Simulation summary

Boltzmann equation in r²SCAN+U gives AlBe2CuO4 (No. 164) (temperature: 300, grain: 20) a directionally averaged κL at 300 K (BTE, r2SCAN+U) of 86.22 W/m·K, a minimum over directions of the lattice thermal conductivity κl at 300 K from Boltzmann transport using r2SCAN with a Hubbard U correction of 53.48 W/m·K, a lattice thermal conductivity anisotropy κ_max/κ_min at 300 K (r2SCAN+U, BTE) of 1.92, a mean fractional linewidth ⟨Γ/ω⟩ at T = 300 K from the r2SCAN+U phonon Boltzmann equation of 0.48 %, a κC/(κP + κC) at T = 300 K (r2SCAN+U phonon BTE) of 0.35 % and a κl,avg at T = 300 K and grain size d = 20 nm from r²SCAN+U of 22.6 W/m·K.
Boltzmann equation in r²SCAN+U gives hexagonal delafossite CuYO2 (temperature: 300) a directionally averaged κL at 300 K (BTE, r2SCAN+U) of 22.46 W/m·K, a lattice thermal conductivity along the least conductive direction at 300 K (r2SCAN+U) of 19.6 W/m·K, a lattice thermal conductivity anisotropy κ_max/κ_min at 300 K (r2SCAN+U, BTE) of 1.44, a mean fractional linewidth ⟨Γ/ω⟩ at T = 300 K from the r2SCAN+U phonon Boltzmann equation of 1.56 % and a κC/(κP + κC) at T = 300 K (r2SCAN+U phonon BTE) of 0.69 %.
Boltzmann equation in r²SCAN+U gives NbMoO5 (Cm) (temperature: 300) (remark: without scattering by spins) a directionally averaged κL at 300 K (BTE, r2SCAN+U) of 10.15 W/m·K, a lattice thermal conductivity along the least conductive direction at 300 K (r2SCAN+U) of 8.27 W/m·K and a κL,max/κL,min (r2SCAN+U, 300 K) of 1.6.
Boltzmann equation in r²SCAN+U+rVV10 predicts that VClF2 (C2/m) (temperature: 300) (remark: without scattering by spins) has a directionally averaged κL at 300 K (BTE, r2SCAN+U) of 5.99 W/m·K, a minimum over directions of the lattice thermal conductivity κl at 300 K from Boltzmann transport using r2SCAN with a Hubbard U correction of 0.90 W/m·K and a r2SCAN+U+vdW anisotropy of κ_lat at 300 K (max/min over directions) of 10.6.